Relaxed structures from a DFT study of these cases:
- tris(cyclopentadienyl)lanthanum adsorbed on a full inhibitor layer of aniline (bound by aniline → C6H6N* + ½ H2; 4.5 per nm²) on bare TiN(100)
- the reaction LaCp3 → C15H14La* + H* (by C-H scission, on the surface's metal atoms; LaCp3 = tris(cyclopentadienyl)lanthanum) at a full inhibitor layer of aniline (bound by aniline → C6H6N* + ½ H2; 4.5 per nm²) on bare TiN(100)
- the reaction [C6H6N]* + LaCp3 → C5H5* + [C6H6N]La(C5H5)2 (LaCp3 = tris(cyclopentadienyl)lanthanum) at a full inhibitor layer of aniline (bound by aniline → C6H6N* + ½ H2; 4.5 per nm²) on bare TiN(100)
- the reaction LaCp3 → La(C5H5)2* + C5H5* (LaCp3 = tris(cyclopentadienyl)lanthanum) at a full inhibitor layer of aniline (bound by aniline → C6H6N* + ½ H2; 4.5 per nm²) on bare TiN(100)
- tris(cyclopentadienyl)lanthanum adsorbed on a full inhibitor layer of aniline (bound by aniline → C6H6N* + ½ H2; 4.5 per nm²), less one molecule per cell, on bare TiN(100)
- the reaction LaCp3 → C15H14La* + H* (by C-H scission, on the surface's metal atoms; LaCp3 = tris(cyclopentadienyl)lanthanum) at a full inhibitor layer of aniline (bound by aniline → C6H6N* + ½ H2; 4.5 per nm²), less one molecule per cell, on bare TiN(100)
- the reaction [C6H5N]H* + LaCp3 → [C6H5N]La(C5H5)2* + CpH (LaCp3 = tris(cyclopentadienyl)lanthanum) at a full inhibitor layer of aniline (bound by aniline → C6H6N* + ½ H2; 4.5 per nm²), less one molecule per cell, on bare TiN(100)
- the reaction LaCp3 → La(C5H5)2* + C5H5* (LaCp3 = tris(cyclopentadienyl)lanthanum) at a full inhibitor layer of aniline (bound by aniline → C6H6N* + ½ H2; 4.5 per nm²), less one molecule per cell, on bare TiN(100)

They can include metastable forms and reference structures, such as a clean host or a free molecule. Learned potentials proposed many of the starting structures, and made any amorphous part.

A slab (C63H63LaN88Ti80), relaxed in r2SCAN+rVV10 with the first 80 atoms held:
295
Lattice="13.3585 0 0 0 13.3585 0 0 0 30" pbc="T T F"
N 0 0 6
N 6.679 0 6
Ti 4.676 0.668 6
Ti 11.355 0.668 6
N 2.672 1.336 6
N 9.351 1.336 6
Ti 0.668 2.004 6
Ti 7.347 2.004 6
N 5.343 2.672 6
N 12.023 2.672 6
Ti 3.34 3.34 6
Ti 10.019 3.34 6
N 1.336 4.008 6
N 8.015 4.008 6
Ti 6.011 4.676 6
Ti 12.691 4.676 6
N 4.008 5.343 6
N 10.687 5.343 6
Ti 2.004 6.011 6
Ti 8.683 6.011 6
N 0 6.679 6
N 6.679 6.679 6
Ti 4.676 7.347 6
Ti 11.355 7.347 6
N 2.672 8.015 6
N 9.351 8.015 6
Ti 0.668 8.683 6
Ti 7.347 8.683 6
N 5.343 9.351 6
N 12.023 9.351 6
Ti 3.34 10.019 6
Ti 10.019 10.019 6
N 1.336 10.687 6
N 8.015 10.687 6
Ti 6.011 11.355 6
Ti 12.691 11.355 6
N 4.008 12.023 6
N 10.687 12.023 6
Ti 2.004 12.691 6
Ti 8.683 12.691 6
Ti 0 0 8.112
Ti 6.679 0 8.112
N 4.676 0.668 8.112
N 11.355 0.668 8.112
Ti 2.672 1.336 8.112
Ti 9.351 1.336 8.112
N 0.668 2.004 8.112
N 7.347 2.004 8.112
Ti 5.343 2.672 8.112
Ti 12.023 2.672 8.112
N 3.34 3.34 8.112
N 10.019 3.34 8.112
Ti 1.336 4.008 8.112
Ti 8.015 4.008 8.112
N 6.011 4.676 8.112
N 12.691 4.676 8.112
Ti 4.008 5.343 8.112
Ti 10.687 5.343 8.112
N 2.004 6.011 8.112
N 8.683 6.011 8.112
Ti 0 6.679 8.112
Ti 6.679 6.679 8.112
N 4.676 7.347 8.112
N 11.355 7.347 8.112
Ti 2.672 8.015 8.112
Ti 9.351 8.015 8.112
N 0.668 8.683 8.112
N 7.347 8.683 8.112
Ti 5.343 9.351 8.112
Ti 12.023 9.351 8.112
N 3.34 10.019 8.112
N 10.019 10.019 8.112
Ti 1.336 10.687 8.112
Ti 8.015 10.687 8.112
N 6.011 11.355 8.112
N 12.691 11.355 8.112
Ti 4.008 12.023 8.112
Ti 10.687 12.023 8.112
N 2.004 12.691 8.112
N 8.683 12.691 8.112
Ti 11.353 0.622 10.232
Ti 4.704 0.651 10.226
N 2.683 1.33 10.24
Ti 0.681 2.016 10.221
N 5.343 2.675 10.25
N 12.017 2.671 10.239
Ti 9.986 3.346 10.234
Ti 3.317 3.353 10.221
N 1.342 4.004 10.249
Ti 6.057 4.679 10.228
Ti 12.736 4.69 10.216
N 4.009 5.342 10.249
N 10.686 5.339 10.238
Ti 1.963 6.001 10.22
Ti 8.644 5.985 10.217
N 13.354 6.683 10.248
Ti 4.691 7.329 10.215
Ti 11.373 7.331 10.215
N 2.673 8.008 10.236
N 9.359 8.015 10.238
Ti 0.664 8.675 10.22
Ti 7.351 8.679 10.207
N 5.337 9.356 10.238
N 12.012 9.357 10.242
Ti 3.31 10.034 10.236
Ti 10.005 10.077 10.225
Ti 6.052 11.368 10.226
Ti 12.703 11.367 10.249
N 4.009 12.021 10.238
Ti 1.978 12.68 10.228
N 0.002 0.011 10.252
N 6.684 0.007 10.267
N 9.356 1.329 10.256
Ti 7.36 2.005 10.257
N 8.016 3.995 10.27
N 6.676 6.682 10.252
N 1.326 10.682 10.261
N 8.019 10.686 10.252
N 10.686 12.027 10.26
Ti 8.664 12.688 10.254
Ti 2.68 1.346 12.229
Ti 5.351 2.665 12.238
Ti 12.046 2.676 12.207
Ti 10.679 5.338 12.226
Ti 4.004 5.352 12.24
Ti 2.654 8.014 12.23
Ti 9.349 8.01 12.213
N 7.365 8.684 12.248
Ti 5.34 9.345 12.22
Ti 12.015 9.34 12.226
Ti 3.983 12.024 12.235
Ti 0.037 0.041 12.33
N 11.375 0.695 12.294
Ti 9.356 1.34 12.284
N 0.681 2.013 12.337
N 3.365 3.333 12.341
N 5.997 4.681 12.343
N 12.693 4.668 12.314
N 2.016 6.02 12.314
N 8.701 6.013 12.322
N 4.632 7.343 12.307
N 11.326 7.345 12.328
N 0.657 8.649 12.288
N 5.998 11.342 12.321
N 12.673 11.364 12.343
N 8.671 12.687 12.309
N 4.664 0.666 12.351
N 7.352 2.015 12.392
N 10.048 3.329 12.351
N 3.336 10.017 12.373
N 10.037 10.023 12.357
N 2.016 12.693 12.355
Ti 1.377 3.98 12.53
Ti 6.663 6.705 12.472
Ti 13.326 6.659 12.477
Ti 1.328 10.664 12.455
Ti 8.041 10.657 12.505
Ti 10.719 12.053 12.548
Ti 6.64 13.323 12.527
Ti 8.012 4.001 12.605
H 2.965 8.726 14.338
H 10.225 1.488 14.405
H 11.558 4.557 14.362
N 6.599 7.235 14.37
H 9.773 8.519 14.394
N 0.922 10.472 14.45
H 4.456 11.596 14.43
N 1.471 4.079 14.487
N 8.106 4.286 14.55
N 13.237 6.693 14.471
N 7.942 10.508 14.466
N 6.625 13.259 14.523
H 3.037 1.884 14.635
H 8.563 5.199 14.56
H 7.081 8.107 14.553
C 10.675 12.621 14.61
H 12.39 12.967 14.575
H 5.327 4.921 14.673
H 0.998 4.955 14.718
H 13.356 10.815 14.698
H 0.64 12.447 14.66
N 0.052 13.282 14.694
H 0.502 7.409 14.84
H 7.39 11.297 14.793
H 7.491 0.313 14.875
C 10.099 0.545 14.948
C 11.65 5.036 15.332
C 2.392 8.711 15.263
C 9.315 8.713 15.363
C 4.757 11.942 15.416
H 6.67 2.178 15.467
C 5.28 5.582 15.534
C 12.525 6.128 15.498
C 5.927 6.822 15.487
C 1.366 9.655 15.456
C 8.411 9.777 15.518
C 2.846 2.391 15.579
C 2.044 3.548 15.608
C 5.889 12.767 15.572
H 12.258 2.154 15.662
C 7.73 4.016 15.848
C 10.501 11.834 15.771
H 10.762 10.788 15.868
C 0.148 0.433 16.002
H 3.526 7.104 16.063
C 9.546 0.509 16.229
C 6.989 2.887 16.225
H 10.318 3.648 16.248
H 10.439 7.162 16.277
C 2.796 7.864 16.28
H 3.242 10.763 16.345
C 12.83 1.595 16.39
C 10.983 4.487 16.417
C 9.752 7.974 16.447
C 4.076 11.43 16.511
H 8.575 5.852 16.57
C 5.914 7.618 16.645
H 6.343 8.606 16.596
H 4.014 0.983 16.675
H 9.031 1.325 16.715
C 3.409 1.879 16.735
C 4.756 5.122 16.724
H 1.462 12.224 16.663
H 4.365 4.124 16.755
C 12.692 6.609 16.81
C 0.816 9.735 16.753
C 7.994 10.06 16.836
C 9.796 12.571 16.755
C 1.838 4.153 16.867
C 8.056 4.947 16.855
H 1.228 5.047 16.919
H 0.004 10.435 16.923
C 6.29 13.016 16.903
H 13.349 7.447 16.955
H 7.282 10.861 16.985
C 0.915 13.111 16.957
H 7.187 0.239 17.05
C 6.613 2.718 17.553
C 2.275 7.992 17.559
H 9.286 12.124 17.61
C 12.965 2.081 17.683
C 11.155 4.994 17.703
C 9.331 8.272 17.738
H 6 1.872 17.82
C 5.388 7.149 17.831
C 1.298 8.951 17.789
C 4.47 11.724 17.811
H 12.489 3.018 17.939
C 4.816 5.884 17.884
C 12.033 6.055 17.888
C 8.448 9.332 17.917
C 3.196 2.495 17.966
C 2.394 3.63 18.018
C 5.594 12.524 17.993
C 7.697 4.754 18.171
C 1.034 0.234 18.253
H 9.636 2.765 18.329
H 11.662 9.847 18.309
H 2.608 7.336 18.351
C 6.973 3.625 18.537
H 10.598 4.587 18.535
C 0.371 1.398 18.632
H 9.686 7.685 18.577
H 5.418 7.781 18.713
H 3.932 11.306 18.653
H 4.432 5.482 18.814
H 0.851 9.03 18.772
H 3.642 2.085 18.864
H 7.961 5.506 18.908
H 12.189 6.475 18.877
H 8.073 9.573 18.907
La 11.351 13.203 18.901
H 2.206 4.124 18.966
H 5.946 12.753 18.994
H 1.681 13.08 18.954
H 8.054 0.753 19.06
H 0.596 11.037 19.109
C 9.771 2.155 19.207
C 11.812 10.445 19.198
C 8.934 1.085 19.591
H 0.507 1.813 19.625
H 6.676 3.465 19.566
C 13.008 11.059 19.622
H 9.794 10.393 20.138
C 10.777 2.291 20.184
H 11.56 3.036 20.193
C 10.818 10.735 20.165
C 9.424 0.558 20.802
C 12.757 11.727 20.842
C 10.571 1.297 21.168
C 11.409 11.506 21.185
H 0.123 12.279 21.426
H 8.989 13.098 21.356
H 11.17 1.147 22.055
H 10.917 11.866 22.075

A slab (C57H57LaN87Ti80), relaxed in r2SCAN+rVV10 with the first 80 atoms held:
282
Lattice="13.3585 0 0 0 13.3585 0 0 0 30" pbc="T T F"
N 0 0 6
N 6.679 0 6
Ti 4.676 0.668 6
Ti 11.355 0.668 6
N 2.672 1.336 6
N 9.351 1.336 6
Ti 0.668 2.004 6
Ti 7.347 2.004 6
N 5.343 2.672 6
N 12.023 2.672 6
Ti 3.34 3.34 6
Ti 10.019 3.34 6
N 1.336 4.008 6
N 8.015 4.008 6
Ti 6.011 4.676 6
Ti 12.691 4.676 6
N 4.008 5.343 6
N 10.687 5.343 6
Ti 2.004 6.011 6
Ti 8.683 6.011 6
N 0 6.679 6
N 6.679 6.679 6
Ti 4.676 7.347 6
Ti 11.355 7.347 6
N 2.672 8.015 6
N 9.351 8.015 6
Ti 0.668 8.683 6
Ti 7.347 8.683 6
N 5.343 9.351 6
N 12.023 9.351 6
Ti 3.34 10.019 6
Ti 10.019 10.019 6
N 1.336 10.687 6
N 8.015 10.687 6
Ti 6.011 11.355 6
Ti 12.691 11.355 6
N 4.008 12.023 6
N 10.687 12.023 6
Ti 2.004 12.691 6
Ti 8.683 12.691 6
Ti 0 0 8.112
Ti 6.679 0 8.112
N 4.676 0.668 8.112
N 11.355 0.668 8.112
Ti 2.672 1.336 8.112
Ti 9.351 1.336 8.112
N 0.668 2.004 8.112
N 7.347 2.004 8.112
Ti 5.343 2.672 8.112
Ti 12.023 2.672 8.112
N 3.34 3.34 8.112
N 10.019 3.34 8.112
Ti 1.336 4.008 8.112
Ti 8.015 4.008 8.112
N 6.011 4.676 8.112
N 12.691 4.676 8.112
Ti 4.008 5.343 8.112
Ti 10.687 5.343 8.112
N 2.004 6.011 8.112
N 8.683 6.011 8.112
Ti 0 6.679 8.112
Ti 6.679 6.679 8.112
N 4.676 7.347 8.112
N 11.355 7.347 8.112
Ti 2.672 8.015 8.112
Ti 9.351 8.015 8.112
N 0.668 8.683 8.112
N 7.347 8.683 8.112
Ti 5.343 9.351 8.112
Ti 12.023 9.351 8.112
N 3.34 10.019 8.112
N 10.019 10.019 8.112
Ti 1.336 10.687 8.112
Ti 8.015 10.687 8.112
N 6.011 11.355 8.112
N 12.691 11.355 8.112
Ti 4.008 12.023 8.112
Ti 10.687 12.023 8.112
N 2.004 12.691 8.112
N 8.683 12.691 8.112
N 13.355 0.007 10.243
Ti 4.688 0.656 10.227
Ti 11.343 0.666 10.235
N 2.678 1.331 10.248
N 9.351 1.331 10.24
Ti 0.687 2.028 10.216
Ti 7.36 1.992 10.237
N 5.342 2.678 10.244
N 12.019 2.679 10.239
Ti 3.316 3.348 10.231
Ti 9.988 3.354 10.221
Ti 6.055 4.692 10.231
Ti 12.727 4.687 10.219
N 4.009 5.344 10.249
N 10.688 5.344 10.241
Ti 1.966 6.008 10.231
Ti 8.645 6.006 10.22
Ti 4.701 7.335 10.227
Ti 11.387 7.333 10.22
N 2.68 8.007 10.246
N 9.359 8.011 10.237
Ti 0.677 8.679 10.224
Ti 7.346 8.676 10.231
N 5.337 9.359 10.241
N 12.015 9.354 10.237
Ti 3.307 10.031 10.234
Ti 9.98 10.041 10.221
Ti 12.73 11.339 10.217
Ti 6.056 11.365 10.236
N 4.014 12.02 10.249
N 10.687 12.024 10.245
Ti 1.993 12.682 10.226
Ti 8.644 12.688 10.221
N 6.673 0.005 10.261
N 1.34 4.012 10.26
N 8.016 4.001 10.256
N 0.001 6.684 10.254
N 6.679 6.684 10.261
N 1.338 10.683 10.254
N 8.015 10.682 10.254
Ti 5.353 2.661 12.224
Ti 12.039 2.663 12.219
Ti 10.694 5.339 12.24
Ti 4.008 5.351 12.241
Ti 9.351 8.02 12.214
Ti 5.359 9.341 12.224
Ti 12.036 9.359 12.225
Ti 3.986 12.029 12.249
Ti 10.689 12.032 12.23
Ti 13.354 13.352 12.235
N 4.642 0.669 12.327
Ti 9.347 1.333 12.265
Ti 2.651 1.351 12.273
N 0.658 1.996 12.305
N 7.343 1.993 12.32
N 10.042 3.346 12.306
N 6.018 4.678 12.345
N 12.671 4.674 12.322
N 8.706 6.018 12.326
N 4.659 7.35 12.341
N 11.342 7.364 12.321
Ti 2.66 8.021 12.25
N 0.669 8.676 12.299
N 7.355 8.676 12.328
N 10.031 10.021 12.337
N 6.014 11.352 12.345
N 2 12.695 12.343
N 8.695 12.7 12.321
N 11.362 0.669 12.386
N 3.361 3.343 12.353
N 2.015 6.017 12.357
N 3.351 10.024 12.351
N 12.676 11.366 12.353
Ti 1.366 4.017 12.499
Ti 8.045 4.005 12.502
Ti 6.667 6.669 12.53
Ti 13.324 6.685 12.506
Ti 1.339 10.681 12.509
Ti 6.651 13.345 12.518
Ti 8.056 10.675 12.558
H 10.047 2.037 14.158
H 10.587 6.282 14.321
H 3.183 8.784 14.356
N 6.479 0.138 14.489
N 1.223 3.844 14.494
N 8.092 3.858 14.48
H 4.939 4.771 14.469
N 13.267 6.683 14.478
N 6.685 6.811 14.518
N 1.156 10.544 14.481
N 8.105 10.737 14.511
H 3.032 1.902 14.602
H 10.141 8.963 14.621
H 5.233 11.116 14.599
H 6.99 0.958 14.812
H 0.571 4.543 14.841
H 7.294 7.563 14.833
H 0.466 11.192 14.85
H 7.483 11.503 14.773
H 7.512 4.558 14.934
H 0.805 6.955 14.879
C 2.065 1.645 15.045
C 9.4 1.879 15.019
C 1.091 2.665 15.172
C 11.051 6 15.264
C 2.567 8.714 15.252
C 8.489 2.903 15.371
C 5.143 5.169 15.459
C 12.422 6.252 15.47
C 1.536 9.657 15.451
C 5.076 11.75 15.467
H 2.639 12.985 15.501
C 5.664 13.031 15.499
H 10.379 0.054 15.569
C 1.874 0.388 15.607
C 6.076 6.219 15.601
C 9.839 9.381 15.578
C 8.777 10.304 15.632
C 9.691 0.832 15.887
C 13.314 2.385 15.967
H 12.566 3.162 16.11
H 9.162 5.507 16.123
H 3.787 7.174 16.096
C 0.714 0.111 16.325
C 10.22 5.63 16.313
C 2.977 7.867 16.276
H 3.79 3.808 16.408
C 13.133 1.126 16.523
C 4.519 4.597 16.56
H 11.368 8.332 16.646
H 4.059 10.217 16.562
C 4.445 11.228 16.591
C 5.455 0.446 16.659
H 5.843 1.457 16.685
C 7.997 2.885 16.696
C 10.543 9.029 16.723
C 0.922 9.668 16.722
C 12.916 6.053 16.776
H 0.566 12.491 16.758
C 6.369 6.64 16.916
H 0.094 10.348 16.895
C 8.419 10.804 16.903
H 7.334 3.683 17.018
H 0.61 6.233 16.962
H 7.585 11.495 16.973
H 12.213 0.92 17.071
H 7.086 7.445 17.059
C 9.131 0.794 17.154
C 2.391 7.934 17.534
C 8.318 1.854 17.56
C 10.721 5.465 17.597
C 1.355 8.845 17.744
C 4.812 5.035 17.847
C 12.082 5.679 17.812
C 4.338 11.971 17.759
C 4.826 13.276 17.77
H 9.343 13.327 17.82
H 2.747 1.832 17.855
H 1.17 3.995 18.043
C 5.747 6.058 18.009
C 10.197 9.557 17.961
C 9.118 10.436 18.04
H 2.733 7.283 18.329
H 10.065 5.191 18.414
H 12.447 11.722 18.512
H 7.914 1.864 18.566
H 10.647 2.814 18.629
H 3.889 11.536 18.643
H 1.774 12.056 18.556
H 4.728 0.533 18.656
H 4.317 4.587 18.7
H 0.875 8.918 18.714
C 2.465 2.333 18.771
H 12.508 5.564 18.801
H 10.751 9.278 18.849
C 1.626 3.472 18.873
H 5.991 6.413 19.003
H 8.815 10.84 19
C 13.06 11.94 19.379
C 1.11 12.107 19.404
C 10.927 2.57 19.645
H 10.142 0.498 19.899
La 0.097 1.336 19.963
C 2.866 1.976 20.073
C 1.514 3.811 20.235
H 3.511 1.154 20.341
C 10.654 1.353 20.316
H 11.916 4.43 20.358
C 11.594 3.42 20.551
H 0.956 4.641 20.644
C 12.583 12.061 20.698
C 1.492 12.34 20.738
C 2.262 2.874 20.984
H 11.553 11.974 21.008
H 2.501 12.489 21.094
C 0.325 12.334 21.539
C 11.159 1.454 21.628
C 11.753 2.728 21.77
H 2.393 2.877 22.057
H 11.102 0.694 22.393
H 0.289 12.465 22.611
H 12.212 3.12 22.668

A slab (C57H57LaN87Ti80), relaxed in r2SCAN+rVV10 with the first 80 atoms held:
282
Lattice="13.3585 0 0 0 13.3585 0 0 0 30" pbc="T T F"
N 0 0 6
N 6.679 0 6
Ti 4.676 0.668 6
Ti 11.355 0.668 6
N 2.672 1.336 6
N 9.351 1.336 6
Ti 0.668 2.004 6
Ti 7.347 2.004 6
N 5.343 2.672 6
N 12.023 2.672 6
Ti 3.34 3.34 6
Ti 10.019 3.34 6
N 1.336 4.008 6
N 8.015 4.008 6
Ti 6.011 4.676 6
Ti 12.691 4.676 6
N 4.008 5.343 6
N 10.687 5.343 6
Ti 2.004 6.011 6
Ti 8.683 6.011 6
N 0 6.679 6
N 6.679 6.679 6
Ti 4.676 7.347 6
Ti 11.355 7.347 6
N 2.672 8.015 6
N 9.351 8.015 6
Ti 0.668 8.683 6
Ti 7.347 8.683 6
N 5.343 9.351 6
N 12.023 9.351 6
Ti 3.34 10.019 6
Ti 10.019 10.019 6
N 1.336 10.687 6
N 8.015 10.687 6
Ti 6.011 11.355 6
Ti 12.691 11.355 6
N 4.008 12.023 6
N 10.687 12.023 6
Ti 2.004 12.691 6
Ti 8.683 12.691 6
Ti 0 0 8.112
Ti 6.679 0 8.112
N 4.676 0.668 8.112
N 11.355 0.668 8.112
Ti 2.672 1.336 8.112
Ti 9.351 1.336 8.112
N 0.668 2.004 8.112
N 7.347 2.004 8.112
Ti 5.343 2.672 8.112
Ti 12.023 2.672 8.112
N 3.34 3.34 8.112
N 10.019 3.34 8.112
Ti 1.336 4.008 8.112
Ti 8.015 4.008 8.112
N 6.011 4.676 8.112
N 12.691 4.676 8.112
Ti 4.008 5.343 8.112
Ti 10.687 5.343 8.112
N 2.004 6.011 8.112
N 8.683 6.011 8.112
Ti 0 6.679 8.112
Ti 6.679 6.679 8.112
N 4.676 7.347 8.112
N 11.355 7.347 8.112
Ti 2.672 8.015 8.112
Ti 9.351 8.015 8.112
N 0.668 8.683 8.112
N 7.347 8.683 8.112
Ti 5.343 9.351 8.112
Ti 12.023 9.351 8.112
N 3.34 10.019 8.112
N 10.019 10.019 8.112
Ti 1.336 10.687 8.112
Ti 8.015 10.687 8.112
N 6.011 11.355 8.112
N 12.691 11.355 8.112
Ti 4.008 12.023 8.112
Ti 10.687 12.023 8.112
N 2.004 12.691 8.112
N 8.683 12.691 8.112
N 13.355 0.007 10.244
Ti 4.688 0.655 10.226
Ti 11.342 0.666 10.237
N 2.677 1.332 10.246
N 9.351 1.331 10.243
Ti 0.685 2.029 10.216
Ti 7.362 1.993 10.236
N 5.343 2.678 10.244
N 12.019 2.678 10.239
Ti 3.317 3.349 10.23
Ti 9.989 3.352 10.221
Ti 6.053 4.693 10.231
Ti 12.727 4.688 10.219
N 4.009 5.344 10.249
N 10.688 5.344 10.241
Ti 1.967 6.006 10.233
Ti 8.645 6.007 10.221
Ti 4.702 7.334 10.229
Ti 11.386 7.334 10.221
N 2.68 8.007 10.249
N 9.359 8.011 10.242
Ti 0.675 8.677 10.224
Ti 7.346 8.677 10.234
N 5.337 9.357 10.243
N 12.014 9.354 10.238
Ti 3.308 10.031 10.237
Ti 9.98 10.04 10.223
Ti 12.728 11.34 10.22
Ti 6.053 11.363 10.235
N 10.687 12.024 10.246
Ti 1.992 12.679 10.226
Ti 8.645 12.686 10.223
N 6.673 0.004 10.259
N 1.34 4.012 10.258
N 8.016 4.001 10.257
N 0.002 6.683 10.255
N 6.68 6.685 10.262
N 1.337 10.682 10.254
N 8.014 10.681 10.254
N 4.013 12.019 10.251
Ti 5.353 2.66 12.222
Ti 12.041 2.663 12.219
Ti 4.009 5.35 12.243
Ti 10.695 5.338 12.236
Ti 9.35 8.021 12.22
Ti 5.358 9.341 12.227
Ti 12.036 9.356 12.224
Ti 10.688 12.032 12.231
Ti 13.356 13.351 12.236
N 4.64 0.671 12.32
Ti 9.347 1.335 12.275
Ti 2.65 1.352 12.262
N 0.659 2 12.303
N 7.342 1.994 12.315
N 10.043 3.347 12.303
N 6.019 4.676 12.341
N 12.672 4.675 12.322
N 8.705 6.017 12.33
N 4.66 7.35 12.345
N 11.34 7.363 12.323
Ti 2.66 8.02 12.251
N 0.669 8.673 12.299
N 7.356 8.677 12.336
N 10.031 10.021 12.342
N 6.009 11.35 12.339
Ti 3.985 12.029 12.254
N 2.001 12.696 12.343
N 8.691 12.699 12.322
N 11.363 0.67 12.385
N 3.361 3.34 12.351
N 2.014 6.016 12.361
N 3.349 10.023 12.355
N 12.676 11.365 12.354
Ti 1.367 4.017 12.501
Ti 8.045 4.005 12.497
Ti 6.667 6.666 12.532
Ti 13.323 6.683 12.51
Ti 1.338 10.679 12.508
Ti 6.651 13.342 12.501
Ti 8.051 10.68 12.563
H 10.098 2.051 14.158
H 10.588 6.176 14.316
H 4.861 4.784 14.424
H 3.181 8.797 14.374
N 6.448 0.136 14.468
N 8.092 3.828 14.48
N 1.229 3.868 14.493
N 13.256 6.702 14.486
N 6.677 6.769 14.524
N 1.135 10.54 14.482
N 8.057 10.764 14.512
H 2.882 1.792 14.621
H 10.159 9.089 14.663
H 5.213 11.109 14.692
H 6.947 0.966 14.781
H 0.633 4.62 14.832
H 0.42 11.167 14.836
H 7.451 11.549 14.758
H 7.488 4.498 14.948
H 0.779 7.024 14.886
H 7.321 7.482 14.861
C 9.391 1.823 14.953
C 1.893 1.613 15.057
C 1.001 2.705 15.175
C 8.459 2.824 15.328
C 11.056 5.966 15.275
C 2.576 8.743 15.279
C 5.073 5.161 15.421
C 5.547 13.111 15.438
H 10.347 13.324 15.431
C 12.411 6.292 15.487
C 1.53 9.673 15.463
C 4.974 11.822 15.475
H 2.293 12.908 15.486
C 1.593 0.37 15.599
C 6.044 6.173 15.588
C 9.729 9.372 15.621
C 8.625 10.246 15.654
C 9.633 0.716 15.762
C 13.199 2.515 15.958
H 12.515 3.348 16.1
H 9.183 5.401 16.123
H 3.832 7.249 16.152
C 0.405 0.182 16.303
H 3.662 3.833 16.328
C 10.227 5.595 16.326
C 3.009 7.929 16.321
C 5.231 0.628 16.496
C 12.91 1.271 16.503
H 5.599 1.646 16.455
C 4.421 4.587 16.505
C 7.907 2.718 16.623
H 3.899 10.378 16.634
C 4.264 11.396 16.596
H 11.189 8.28 16.74
C 0.919 9.697 16.736
H 0.164 12.573 16.722
C 12.887 6.188 16.811
C 10.323 8.927 16.796
C 6.348 6.548 16.917
H 0.083 10.369 16.902
C 8.118 10.606 16.921
C 9 0.584 16.987
H 11.97 1.139 17.039
H 7.233 3.498 16.97
H 0.569 6.425 17.005
H 7.255 11.263 16.969
H 7.095 7.321 17.083
C 8.169 1.619 17.422
C 4.529 0.195 17.603
C 10.711 5.523 17.625
C 2.428 8.014 17.581
H 9.167 13.067 17.601
C 4.062 12.242 17.678
H 2.336 1.969 17.833
C 4.727 4.98 17.804
C 1.375 8.907 17.775
C 12.052 5.827 17.852
C 5.702 5.961 17.992
C 9.823 9.308 18.036
C 8.708 10.143 18.085
H 4.358 0.889 18.415
H 7.707 1.561 18.401
H 0.838 4.118 18.382
H 10.054 5.255 18.443
H 2.787 7.389 18.389
H 12.05 11.676 18.404
H 10.367 2.806 18.486
H 4.211 4.533 18.645
H 1.38 11.947 18.563
H 3.552 11.884 18.563
H 0.896 8.991 18.744
C 2.098 2.336 18.822
H 12.46 5.798 18.857
H 10.294 8.957 18.946
H 5.958 6.28 18.997
H 8.293 10.44 19.042
C 1.301 3.471 19.114
C 12.63 11.877 19.297
C 0.682 12.011 19.384
C 10.613 2.569 19.512
H 9.74 0.535 19.78
La 13.086 1.258 19.925
C 2.515 1.773 20.045
H 3.13 0.895 20.17
C 10.275 1.376 20.196
H 11.678 4.392 20.204
C 11.295 3.408 20.417
C 1.233 3.607 20.515
C 12.101 11.999 20.596
C 1.013 12.221 20.736
H 11.056 11.937 20.861
C 1.965 2.546 21.095
H 0.709 4.38 21.057
H 2.008 12.345 21.137
C 10.756 1.48 21.517
C 13.171 12.236 21.485
C 11.397 2.732 21.652
H 2.12 2.382 22.153
H 10.65 0.736 22.293
H 11.854 3.119 22.552
H 13.092 12.359 22.557
